DFT results

[HSE06 on r2SCAN geometries] heavily doped InGaZnO4 (R3m) in which 3.1×10²¹ germanium atoms per cm³ replace 25% of the zinc atoms, crystal with separate Ga and Zn layers, neutral dopants in a periodic supercell, undoped r2SCAN lattice parameters, without SOC (remark: not checked against measurements): number of free electrons per dopant = 2, calculated band gap of the undoped host = 2.996 eV